Formula & Space group & Case & Functional & Remark & Result \\
\hline
cubic AlMo$_{3}$ & Pm-3n & vacancy-mediated W diffusion, on the Mo sublattice, in a pair with one Mo vacancy & optB86b-vdW on r2SCAN geometries & not checked against measurements & E$_{b}$(solute–vacancy), with E$_{b}$ > 0 for attraction 0.01 eV \\
rock-salt MgO & - & Na–Ga defect pair (Na$_\text{Mg}$–Ga$_\text{Mg}$), charge -1, spin 1/2, about C2v symmetry, nucleus: Mg with 6 O at 2.03 to 2.12 Å, 4.31 Å from the atom with the most spin, mean of 2 alike & DD-PBE0 on HSE06 geometries & this charge is never the stable one & ²⁵Mg quadrupolar coupling constant C$_{Q}$ -4.31 MHz; N↑ − N↓ in the atom's Voronoi cell 0.009 electrons \\
the reaction TiCl4* → TiCl3* + Cl* on Al-terminated γ-TiAl(110) precovered with 6.6 C2H5 per nm² & - & 1.37 nm² cell & harmonic transition-state theory on rev-vdW-DF2 & this method missed its lab check on clean surfaces' barriers; the surface itself rearranges; the program warned about an electronic state; an adsorbed state may be short-lived; the saddle has no imaginary mode on a rigid slab; the layer rearranges into a higher form than its reference, and a lower one may exist; may include a further rebuilding of the surface; may be too fast, as any rise to the separated fragments isn't counted & log10 of the forward rate coefficient in s⁻¹ at 200 °C -5.9; log10 of the forward rate coefficient in s⁻¹ at 300 °C -2.7; log10 of the forward rate coefficient in s⁻¹ at 400 °C -0.4 \\
α-Al$_{2}$O$_{3}$ & - & vacancy–Ga defect pair (V$_\text{O}$–Ga$_\text{Al}$), charge +1, spin 1/2, about C1 symmetry, nucleus: O with 3 Al at 1.83 to 1.98 Å and 1 Ga at 2.05 Å, 2.05 Å from the atom with the most spin & HSE06 & this charge is never the stable one & isotropic ¹⁷O hyperfine constant A$_{iso}$ -36.0 MHz; electron–nuclear dipolar coupling constant T for ¹⁷O (A∥ = A$_{iso}$ + 2T) -8.07 MHz; ¹⁷O NQCC 2.90 MHz; η$_{EFG}$ 0.77; N↑ − N↓ in the atom's Voronoi cell 0.049 electrons; s-projected spin magnetization within the atom's PAW sphere 0.004 electrons \\
amorphous Ga-Zn-O with Ga:Zn = 2:1 & - & O atom (bonded to 2 Ga and 1 Zn; 3.13 Å from the defect) at an O vacancy holding one H (charge -1; as H on metal; the missing O was bonded to 2 Ga and 1 Zn; nearest metals Ga at 1.4 Å, Zn at 1.8 Å, Ga at 2.2 Å, Ga at 3.1 Å and Ga at 3.2 Å) & r2SCAN & not checked against measurements; a learned potential made the glass; metals trap two of the electrons; without the cell's charged background, about 0.2 eV higher per unit of positive charge; with the core hole its sign may differ & initial-state O 1s binding energy relative to the average for oxygen in the defect-free film 0.16 eV; initial-state oxygen 1s core-electron binding energy minus that of the same atom without the defect -0.09 eV \\
isolated Zn adatom at a close-packed step edge of Ag(100) & - & - & transition-state theory on PBEsol with r2SCAN+rVV10's prefactor & the same calculation in r2SCAN+rVV10 missed its lab check on barriers; the prefactor is assumed, and may be tenfold off & step-down rate per path via exchange with a step-edge atom at 25 °C 170000 s⁻¹; step-down rate per path via exchange with a step-edge atom at 100 °C 5.3e+06 s⁻¹; step-down rate per path via exchange with a step-edge atom at 250 °C 2.6e+08 s⁻¹; step-down rate per path via exchange with a step-edge atom at 400 °C 2.3e+09 s⁻¹ \\
amorphous In-Zn-O with In:Zn = 5:1 & - & O atom (neighbours In at 2.14 Å (which has 5 O), In at 2.14 Å (6 O), In at 2.23 Å (6 O), In at 2.30 Å (6 O)), defect-free, melt-quenched sample 6 & r2SCAN & not checked against measurements; a learned potential made the glass & initial-state O 1s binding energy relative to the average for oxygen in the defect-free film -0.07 eV \\
subsurface interstitial N under the Al/Ni-terminated NiAl(110) surface & - & the most weakly bound atom of an adsorbed layer of 10.0 N atoms/nm² (7 per cell), with the others left on the surface, most stable site up to 2.15 Å deep & rev-vdW-DF2 & the layer reconstructs the surface, and other reconstructions may be lower & largest shift in a host atom's position caused by all nitrogen atoms in the cell 1.92 Å; host-lattice strain energy per cell due to all N atoms 6.77 eV \\
HfO$_{2}$/SiO$_{2}$/strained-Si$_{0.75}$Ge$_{0.25}$(001) stack (Si in-plane lattice parameter) & - & Hf atom (bonded to 6 O at 1.98 to 2.35 Å; 3.7 Å into the amorphous HfO2 from the SiO2/HfO2 interface nearest the channel's lower face) in a stack & HSE06 ΔSCF & atoms' shifts narrowly missed their lab check; one small model of the interface; the alloy is an ordered stand-in; a final state kept from drawing electrons into an empty level; the frozen core made Hf's shifts 21% too large in test molecules & Hf 4f binding energy shift relative to the average inside the amorphous HfO$_{2}$ -0.23 eV \\
α-AlF3(01-12) at its sixfold site & - & ligand transfer F* + AlCl(CH3)2 → CH3* + AlFCl(CH3), which hands CH3 to a top Al atom (originally bonded to 6 F; already with 2 CH3 in place of as many F), 1.92 nm² cell & ωB97M-V//r2SCAN+rVV10 & not checked against measurements & adsorption energy before reaction (negative if bound) -2.06 eV \\
Si(111), with one OH on each top Si atom & - & reaction O-H* + AlMe3 → O-AlMe2* + CH4 (first ligand exchange), periodic cell with a 1.15 nm² cross section & RPBE//r2SCAN+rVV10 & r2SCAN+rVV10 missed its lab check on barriers & E(TS) − E(adsorbed reactants) 0.30 eV; E(TS) − E(separated reactants) 0.30 eV; reverse activation energy relative to the adsorbed products 1.62 eV \\
clean Ru(0001) surface & - & I atom (bonded to Ti, and to Ru of the surface; one of 2 alike) of intact adsorbed TiI4, surface concentration Γ = 0.99 nm⁻² & r2SCAN ΔSCF on r2SCAN+rVV10 geometries & its lab check passed, but had no case like this; partly dissociated, with a bond stretched by over 18%; at best metastable, as a reacted form is lower & I 3d5/2 core-level binding energy relative to E$_{F}$ (calibrated against one experimental peak) 619.62 eV \\
bare Pt(111) surface & - & ordered monolayer of C6H6O (R-OH → RO* + ½ H2, R = phenyl), 3.75 molecules/nm², 1 per cell & rev-vdW-DF2 & not checked against measurements & grafting energy per molecule from the vapour onto the ungrafted surface (favourable when negative) -0.35 eV; areal reaction energy ΔE/A (uncoated surface and gas as reference, ΔE < 0 favorable) -1.3 eV/nm²; substrate work function before coating 5.98 eV \\
gas-phase oxidative addition Cu(hfac) + NH3 → CuH(hfac)(NH2) & - & hfac: hexafluoroacetylacetonate & ωB97M-V//ωB97X-D3(BJ) & this method missed its lab check on transition metals' reaction enthalpies; a species has a lower, rearranged form; a species is a high-lying triplet, not what would really form & enthalpy change of the reaction at 298 K 215.3 kJ/mol; Gibbs free energy of the products relative to the reactants at 100 °C and 1 bar 262.1 kJ/mol; Gibbs free energy of the products relative to the reactants at 200 °C and 1 bar 274.8 kJ/mol; Gibbs free energy of the products relative to the reactants at 300 °C and 1 bar 287.2 kJ/mol; Gibbs free energy of the products relative to the reactants at 400 °C and 1 bar 299.3 kJ/mol \\
HfF4(-111) & - & reaction Hf* + F* + Hacac(g) → Hf(acac)* + HF(g) at a top Hf atom (originally bonded to 6 F), 1.78 nm² cell & ωB97M-V//r2SCAN+rVV10 & not checked against measurements & energy of reaction for ligand uptake -0.95 eV \\
isolated Cd atom on defective free-standing ML 1T-HfSe$_{2}$ (one V_Se, upper Se sublayer) & - & as adsorbed, bottom-side approach & r2SCAN+rVV10 & - & electrons lost by Cd according to Bader charge analysis 0.06 e; m$_{Hirshfeld}$(Cd) 0.00 Bohr magnetons; net magnetic moment (spin) 0.0 Bohr magnetons; r$_{min}$(Cd–Se) 3.61 Å \\